DFT results

According to DFT-r2SCAN, Co<sub>2</sub>Ni<sub>4</sub>Ga<sub>2</sub>C in P4/mmm, no. 123 has an electronic density of states at the Fermi level N(E<sub>F</sub>) of 0.23 per eV per atom.
According to DFT-r2SCAN, Pd<sub>2</sub>CuAu<sub>6</sub> in C2/m, no. 12 has an electronic density of states at the Fermi level N(E<sub>F</sub>) of 0.28 per eV per atom.
According to DFT-r2SCAN, Ca<sub>2</sub>Zn<sub>2</sub>Ga in C2/c, no. 15 has an electronic density of states at the Fermi level N(E<sub>F</sub>) of 0.34 per eV per atom.
At the DFT-r2SCAN level, Ba<sub>2</sub>LaAu<sub>6</sub> in P6/mmm, no. 191 shows an electronic density of states at the Fermi level N(E<sub>F</sub>) of 0.59 per eV per atom.
According to DFT-r2SCAN, Ba<sub>3</sub>PdIn in C2/m, no. 12 has an electronic density of states at the Fermi level N(E<sub>F</sub>) of 0.57 per eV per atom.
According to DFT-r2SCAN, VCoNiRh in Pmmm, no. 47 has an electronic density of states at the Fermi level N(E<sub>F</sub>) of 0.44 per eV per atom.
At the DFT-r2SCAN level, DyFe2Si2 in I4/mmm, tetragonal shows an electronic density of states at the Fermi level N(E<sub>F</sub>) of 0.27 per eV per atom.
According to DFT-r2SCAN, ordered Sr<sub>0.5</sub>Ca<sub>0.5</sub> in P4/nmm, no. 129 has an electronic density of states at the Fermi level N(E<sub>F</sub>) of 0.88 per eV per atom.
At the DFT-r2SCAN level, Mg<sub>4</sub>Pd<sub>15</sub>Cu in P4/mmm, no. 123 shows an electronic density of states at the Fermi level N(E<sub>F</sub>) of 0.97 per eV per atom.
According to DFT-r2SCAN, TaWMn<sub>4</sub> in F-43m, no. 216 has an electronic density of states at the Fermi level N(E<sub>F</sub>) of 0.94 per eV per atom.
At the DFT-r2SCAN level, Ba<sub>2</sub>IrPdGe in P4/nmm, no. 129 shows an electronic density of states at the Fermi level N(E<sub>F</sub>) of 0.31 per eV per atom.
According to DFT-r2SCAN, Nb<sub>3</sub>Co<sub>6</sub>Si<sub>2</sub> in Im-3m, no. 229 has an electronic density of states at the Fermi level N(E<sub>F</sub>) of 0.76 per eV per atom.